First-principles data

formula; system; theory; remark; binding-energy shift of the Si 2p photoemission line from its mean position in the defect-free Si interior [eV]
SiO2 on Si(110); "Si atom (bonded to 4 Si at 2.34 to 2.35 Å; 2.6 Å from the defect's centre; 6.5 Å into the Si from the interface) at interstitial H (charge -1; 8.2 Å into the Si from the interface) in a stack"; HSE06 ΔSCF; "atoms' shifts narrowly missed their lab check; one small model of the interface; the frozen core made Si's shifts 12% too large in test molecules"; -0.53